B3AsO6 [C2, #5]; r²SCAN; C46 -5.9 GPa